crystal  symmetry  theory  E_form [eV/atom]
barium lanthanum antimonide (BaLa7Sb6)  P2_1  r2SCAN+rVV10  -1.32
cesium sodium scandium hydride (Cs2NaScH6)  Fm-3m  r2SCAN+rVV10  -0.41
Sr7HgSc16Se32  Cm  HSEsol  -1.99
silver aluminum vanadium oxide (Ag3Al2V3O12)  Ia-3d  r²SCAN  -2.19
hafnium indium nitride (Hf2InN)  P6_3/mmc  r²SCAN  -1.14
SnPO4  C2/m  HSE  -1.99
titanium vanadium nitride (TiV2N3)  Immm  r²SCAN  -1.50
Lu2MgAl4Te4S6  P-3m1  HSE06+D3  -1.28